First-principles data

Pd2SnP(100) (Pnma, #62), t_film = 13.8 Å
functional: HSE06
workfunction: 4.4 eV

CaY3(11-20) (P-6m2, #187), t_film = 7.2 Å
functional: PBEsol
workfunction: 2.9 eV

HfZr2MoC4(11-20) (R3m, #160), t_film = 4.8 Å
functional: r2SCAN
workfunction: 3.7 eV

Fe4Pt2Pd3(001) (C2/m, #12), t_film = 15.3 Å
functional: r2SCAN
workfunction: 4.3 eV

Hf3NbAl2(11-20) (P-3m1, #164), t_film = 9.5 Å
functional: PBEsol
workfunction: 4.4 eV

NbRuNiAl(110) (F-43m, #216), t_film = 10.7 Å
functional: SG4
workfunction: 4.4 eV

GdPtP, (11-20)-oriented film, ca. 10 Å thick, outermost gadolinium exchanged for lanthanum
functional: r2SCAN
workfunction: 3.3 eV

Y3PTe2(10-10) (P-3m1, #164), t_film = 14.3 Å
functional: LDA
workfunction: 3.6 eV